Calculated properties

A gain peak (mostly the O-H stretch of weakly hydrogen-bonded OH bonded to Si) in the infrared difference spectrum (after less before, reacting groups only, field normal to the surface, 20 cm-1 line width) of the step O-H* + SiMe3(NMe2) → O-SiMe3* + HNMe2 on α-cristobalite SiO2(101) with 4.9 single silanols per nm² (1.6 nm² cell) was studied in r2SCAN+rVV10 (remark: not checked against measurements; the product may have lower forms), where its infrared intensity gained (per cell, as that of one line of the same height) equals 71 km/mol.
A gain peak (mostly the C-O stretch of O bonded to C and Mo) in the infrared difference spectrum (after less before, reacting groups only, field normal to the surface, 20 cm-1 line width) of the step W(CO)6 → W(CO)5* + CO* on bare Mo(110) (1.1 nm² cell) was studied in r2SCAN+rVV10 (remark: not checked against measurements; the product may have lower forms), where its infrared intensity gained (per cell, as that of one line of the same height) equals 6.8 km/mol.
Within r2SCAN+rVV10, a gain peak (mostly the scissor of PH2 bonded to Si) in the infrared difference spectrum (after less before, reacting groups only, field normal to the surface, 20 cm-1 line width) of the step PH3(g) → PH2* + H* (at the two atoms of one dimer (bare Si and bare Si)) on clean Si0.75Ge0.25(001)-2×1 (2.4 nm² cell) (remark: not checked against measurements; the product may have lower forms) is found to have an infrared intensity gained (per cell, as that of one line of the same height) of 2.5 km/mol.
Within r2SCAN+rVV10, a gain peak (mostly the symmetric B-H stretch of BH2 bonded to B and N) in the infrared difference spectrum (after less before, reacting groups only, field normal to the surface, 20 cm-1 line width) of the step N-H* + B2H6 → N-B2H5* + H2 on (0001) surface of β-Si3N4 bearing 6.0 NH2 and 6.0 NH per square nanometer (lateral cell size 1.5 nm²) (remark: not checked against measurements; the product may have lower forms) is found to have an infrared intensity gained (per cell, as that of one line of the same height) of 16 km/mol.